Q: What does r2SCAN meta-GGA give for La4RhIn12 (space group Im-3m, no. 229)?
A: The electron–phonon coupling constant λ is 0.29, the Σλ_ν/λ for the three lowest phonon branches (ν = 1–3) is 11 %, the critical temperature for superconductivity is 0.00 K, the T_c^aniso is 0.00 K, the renormalized Sommerfeld coefficient γ_0(1 + λ_ep) is 17 mJ/(K² mol of formula units) and the density of states at the Fermi level for both spins is 0.33 per eV per atom.

Q: What does HSE06 + SOC give for n-type carriers in KH3PO3F (space group P2_1/c, no. 14)?
A: The thermoelectric power at 600 K and a carrier density of 1e+18 cm⁻³ is -715 μV K⁻¹, the thermoelectric power at 600 K and a carrier density of 1e+19 cm⁻³ is -517 μV K⁻¹, the thermoelectric power at 600 K and a carrier density of 1e+20 cm⁻³ is -319 μV K⁻¹ and the thermoelectric power at 600 K and a carrier density of 1e+21 cm⁻³ is -127 μV K⁻¹.